DFT results

When tetragonal AuGaCl₄ (I4/mcm, #140) is calculated with rev-vdW-DF2, the net magnetic moment μ is 0.0 Bohr magnetons per atom. When monoclinic Rb₅Bi₄ (C2/m, #12) is calculated with r2SCAN+rVV10, the net magnetic moment μ is 0.0 Bohr magnetons per atom. We ran r²SCAN on tetragonal K₂BaSnTe₄ (I-42m, #121) and found that its net magnetic moment μ is 0.0 Bohr magnetons per atom. We ran r²SCAN on cubic ScMg₇ (Im-3m, #229) and found that its net magnetic moment μ is 0.0 Bohr magnetons per atom. When HfNb2Te2 (P4/mmm) is calculated with r2SCAN+rVV10, the net magnetic moment μ is 0.0 Bohr magnetons per atom. We ran optB86b-vdW on orthorhombic NO₂Cl (Pmmn, #59) and found that its net magnetic moment μ is 0.0 Bohr magnetons per atom. We ran r2SCAN+rVV10 on trigonal MgGe₂Se₂ (P-3m1, #164) and found that its net magnetic moment μ is 0.0 Bohr magnetons per atom. We ran r²SCAN on cubic NaPd₃O₄ (Pm-3n, #223) and found that its net magnetic moment μ is 0.0 Bohr magnetons per atom.